Simulation summary

Task: estimate the HISS result for Si3Ge2Sn(100) (space group I-4m2) (film thickness: 4.0 Å, termination: H).
Answer: electron affinity 2.82 eV